Calculated properties

Crystal & Symmetry & Case & Theory & Remark & Result \\
\hline
Se adatom on free-standing monolayer 2H-WS$_{2}$ & - & - & HSE06 & such values missed their lab check & (0/−) level relative to the valence band maximum 2.70 eV; (0/−) level's depth below the conduction band minimum -0.34 eV; vacuum-referenced (0/-1) charge transition level -3.41 eV \\
2H-MoS$_{2}$ & - & $\mathrm{Sb_{S}}$ & r2SCAN+rVV10 with HSE06 band edges + a hydrogenic model with r2SCAN's band mass & this method missed its lab check & (0/−) level relative to the valence band maximum 0.09 eV; (0/−) level's depth below the conduction band minimum 1.39 eV \\
hexagonal CdS & - & $\mathrm{Si_{S}}$ & DD-RSH-CAM & - & (4+/2+) level relative to the valence band maximum 1.17 eV; (4+/2+) level's depth below the conduction band minimum 1.64 eV; (2+/0) level relative to the valence band maximum 1.59 eV; (2+/0) level's depth below the conduction band minimum 1.22 eV; (0/−) level relative to the valence band maximum 2.00 eV; (0/−) level's depth below the conduction band minimum 0.81 eV \\
As2 Se3 & C2/m, #12 & $\mathrm{Ge_{As}}$, 4i lattice site, nearest-neighbour shell of 6 Se atoms, mean separation 2.68 Å & DD-RSH-CAM & this method missed its lab check & (+/−) level relative to the valence band maximum 0.47 eV; (+/−) level's depth below the conduction band minimum 0.46 eV \\
monoclinic HfO$_{2}$ & - & $\mathrm{Zr_{Hf}}$-$\mathrm{H_{i}}$ pair, total magnetic moment 1 μB for q = 0 and 0 μB for q = -1, metastable configuration at q = 0 & HSE06 & one charge is never the lowest (negative U) & (0/−) level relative to the valence band maximum 2.61 eV; (0/−) level's depth below the conduction band minimum 3.11 eV \\
alpha-AlF$_{3}$ & - & $\mathrm{Mo_{Al}}$ & r2SCAN with HSE06 band edges & less sure for a partly filled d or f shell; the host's gap may be too narrow & (+/0) level relative to the valence band maximum 4.59 eV; (+/0) level's depth below the conduction band minimum 5.92 eV; (0/−) level relative to the valence band maximum 9.60 eV; (0/−) level's depth below the conduction band minimum 0.92 eV \\
Ga1 In1 O4 Zn1 & P2/m, #10 & $\mathrm{Al_{Zn}}$-$\mathrm{v_{O}}$ pair, cation-ordered structure, O site coordinated by 2 Ga + 2 Zn, average distance 2.03 Å, total magnetic moment 1 μB for q = +2 and 0 μB for q = +1, metastable configuration for q = +2 & HISS & one charge is never the lowest (negative U); the pair isn't bound at some charges; this method missed its lab check & (2+/+) level relative to the valence band maximum 2.27 eV; (2+/+) level's depth below the conduction band minimum 1.78 eV \\
beta-Si$_{3}$N$_{4}$ & P6$_{3}$/m, #176 & $\mathrm{Ti_{i}}$, total magnetic moment 1 μB for q = -1 and 0 μB for q = -2 & HISS & one charge is never the lowest (negative U); this method missed its lab check & (−/2−) level relative to the valence band maximum 5.45 eV; (−/2−) level's depth below the conduction band minimum 1.17 eV \\
Si & - & $\mathrm{Y_{Si}}$, global-minimum configuration found for each charge state & r²SCAN & - & (0/−) level relative to the valence band maximum 0.34 eV; pressure coefficient of ε(0/-1) − E$_{V}$ -13 meV/GPa; pressure coefficient of E$_{C}$ − ε(0/-1) -5 meV/GPa \\
monoclinic ZrO$_{2}$ & P2$_{1}$/c, #14 & $\mathrm{W_{Zr}}$, total magnetic moment 2 μB for q = 0 and 3 μB for q = -1 & DD-r2SCAN & - & (0/−) level relative to the valence band maximum 5.15 eV; (0/−) level's depth below the conduction band minimum 0.86 eV \\
nitrogen-on-oxygen substitutional defect in amorphous indium-gallium-zinc oxide (In:Ga:Zn molar ratio of 1:1:2) & - & mean across 3 sites, local environment of the replaced O: 2 × In + 2 × Zn & HSE06 & a learned potential made the glass; not checked against measurements, and a related check on crystals missed & (+/−) level relative to the valence band maximum 1.53 eV \\
corundum (Al$_{2}$O$_{3}$) & - & $\mathrm{Hf_{Al}}$ & DD-RSH-CAM & spin-orbit coupling matters here, and is left out; less sure for a partly filled d or f shell; the host's gap may be too wide; this method missed its lab check & (+/0) level relative to the valence band maximum 8.05 eV; (+/0) level's depth below the conduction band minimum 1.93 eV; (0/−) level relative to the valence band maximum 8.73 eV; (0/−) level's depth below the conduction band minimum 1.25 eV; (−/3−) level relative to the valence band maximum 9.26 eV; (−/3−) level's depth below the conduction band minimum 0.72 eV \\
3C-SiC & - & $\mathrm{Ni_{Si}}$, total magnetic moment 2 μB for q = 0 and 3 μB for q = -1 & HISS & this method missed its lab check & (0/−) level relative to the valence band maximum 1.08 eV; (0/−) level's depth below the conduction band minimum 1.67 eV \\
free-standing 1T-HfS$_{2}$ monolayer with an Hf interstitial inside the layer & - & - & r2SCAN+rVV10 + spin-orbit coupling & such values missed their lab check & (2+/+) level relative to the valence band maximum 0.92 eV; (2+/+) level's depth below the conduction band minimum 0.65 eV; vacuum-referenced (+2/+1) charge transition level -5.72 eV \\
zinc-blende InAs & F-43m & Ag on In's site & r2SCAN+rVV10 with HSE06 band edges & spin-orbit coupling matters here, and is left out; less sure for a partly filled d or f shell; may be too deep; only probably shallow; this method missed its lab check & (0/−) level relative to the valence band maximum 0.17 eV; (0/−) level's depth below the conduction band minimum 0.26 eV \\
O4 Sn1 Zn2 & P4$_{1}$22, #91 & $\mathrm{K_{i}}$ & r2SCAN with HSE06 band edges + a hydrogenic model with r2SCAN's band mass & a lower state may be missing; the host's gap may be too narrow & (+/0) level relative to the valence band maximum 3.24 eV; (+/0) level's depth below the conduction band minimum 0.03 eV \\